Simulation summary

compound	space group	case	theory	remark	result
gaseous RuCl(CO)⁺	-	triplet, cation of: carbonylchlororuthenium	r2SCAN-D4//ωB97X-D3(BJ)	-	E_elec(S = 2) − E_elec(S = 1) 0.39 eV
product complex of the gas-phase reaction Hf(CH3O)(MeCp)2(CH3) + Si(NH2)4 → Hf(CH3O)(MeCp)2(NH2) + Si(CH3)(NH2)3	-	singlet; second reactant: a molecular model of an amino group; surface modeled: silicon nitride	r2SCAN-D4//ωB97X-D3(BJ)	not checked against measurements	relative enthalpy at 298 K (vs. separated reactants) -46.4 kJ/mol
rutile SnO2	P42/mnm	Fe on the Sn site (FeSn), q = +1, S = 3/2, without phonon–carrier scattering, n_def = 1×10²⁰ cm⁻³	HSE06 (partly with r2SCAN force constants) + T-matrix and Boltzmann transport	the same calculation in r2SCAN missed its lab check on dopants that give free carriers; the defect's scattering is probably a little low; leaves out scattering by the defect's spin or reorientation; the change in the bonds probably reaches beyond the atoms calculated	in-plane (⊥ c) lattice thermal conductivity at 300 K 33.3 W/m·K; lattice contribution to the thermal conductivity in the c direction at 300 K 47.9 W/m·K
the gas-phase dissociative ionization e⁻ + Mo(CO)4(PF3) → Mo(CO)3(PF3) + CO⁺ + 2 e⁻	-	-	PBE0-D3(BJ)//ωB97X-D3(BJ)	not checked against measurements	thermodynamic threshold energy at 0 K 15.71 eV
thermal ALD of CoSi2 on Si-terminated CoSi2(111) from CoCp(CO)2, then Si2Cl6, then H2	-	doses: 10 Pa for 2 s then 100 Pa for 10 s then 100 Pa for 10 s, with 5 s purges	a mean-field microkinetic model on r2SCAN+rVV10//rev-vdW-DF2 (worse than guessing on published processes)	this model missed its lab check; growth from the precursor alone may be false; the model has no sink for the precursor's carbon, so any that stays limits growth; no growth of CoSi2, with solid C favoured; that may be false, as this functional puts deposition too far uphill; not yet steady	net per-cycle Co growth at 200 °C 0.0059 atoms/nm²; net per-cycle Si growth at 200 °C 0.0059 atoms/nm²
wurtzite ZnO	-	S-H pair (S_O–H_i), charge +1, Cs symmetry, local vibrational mode: the 3rd highest of 4 found about its light atoms, a bend or wag of H across its bond to O	RPBE at r2SCAN's lattice	further local modes may be missing	harmonic wavenumber 752 1/cm
rock-salt NbC	Fm-3m	single-crystalline, specularity parameter p = 0, average over crystal orientations	RPBE + a Boltzmann size-effect model	not checked against measurements; its bulk resistivity comes from a calculation that missed its lab check	resistivity of a 5 nm wide square wire at 295 K 36.6 micro-ohm cm; resistivity of a 10 nm wide square wire at 295 K 29.1 micro-ohm cm; resistivity of a 20 nm wide square wire at 295 K 25.6 micro-ohm cm; resistivity of a 50 nm wide square wire at 295 K 23.7 micro-ohm cm
elementary step Zn(C2H5)* → Zn* + C2H5* on the (111) surface of iridium	-	-	harmonic transition-state theory on optB88-vdW//rev-vdW-DF2	the same calculation in rev-vdW-DF2 missed its lab check on barriers; no saddle, as the path falls straight to the products	log10 of the forward rate coefficient in s⁻¹ at 200 °C 9.0; log10 of the forward rate coefficient in s⁻¹ at 300 °C 9.4; log10 of the forward rate coefficient in s⁻¹ at 400 °C 9.6; log₁₀(k_−1/s⁻¹), reverse step, per site with θ = 1 for each reacting adsorbate, T = 300 °C 8.7
elementary step *NH2 + *O → *NH + *OH on the Si-terminated RhSi(011) surface (MnP structure, b < a < c)	-	-	RPBE//rev-vdW-DF2	not checked against measurements	energy change of the surface reaction, each species adsorbed on its own 0.22 eV
C	Fd-3m	Cu on C's site, net spin 3 μB at charge 0 and 2 μB at charge -1	DD-r2SCAN	-	E(0/1−) - E_VBM 2.87 eV; E_CBM - E(0/1−) 2.72 eV
low-density amorphous structure of InGaZnO4 at 5.53 grams per cubic centimetre	-	In atom (bonded to 5 O; 3.70 Å from the defect) at interstitial H (charge -1; as H on metal; nearest metals Zn at 1.6 Å, Zn at 1.7 Å, Zn at 2.9 Å, Zn at 3.1 Å and In at 3.3 Å)	r2SCAN	such values missed their lab check, which had only other elements; a learned potential made the glass; usually not the lowest form at this charge	¹¹⁵In NMR quadrupolar coupling parameter C_Q 284 MHz; electric field gradient asymmetry parameter 0.04
phenol adsorbed on hydroxylated monoclinic ZrO2(-111), with 4.5 bridging OH per nm²	-	coverage 0.75 per nm², reacted: split into C6H5O (on Zr) and H (on O), 1 O-H bond opened	RPBE-D3//r2SCAN+rVV10	not checked against measurements; other products may be lower	adsorption energy with surface reaction, referenced to the gas-phase molecule (exothermic negative) -1.60 eV